orthorhombic Sr2Au [Pnnm] by MS-PBEl (remark: doubtful: it includes the strain energy of another functional's geometry) -> E_form -0.5 eV atom⁻¹
tetragonal SrZrPd2(110) [P4/mmm], 9.6 Å film by DFT-LDA -> WF 2.4 eV
tetragonal PbSnSe2 [P4/nmm], chlorine replacing selenium (next to 1 Pb and 5 Sn), 6.25% Cl by DFT-LDA -> calculated HOMO-LUMO gap 0.000 eV
Ag2CO3 [P21/m], Pt substituting for Ag, 1 in 12 by TPSS -> total spin moment per cell 1 μ_B, largest local magnetic moment (spin contribution) 0.332 μ_B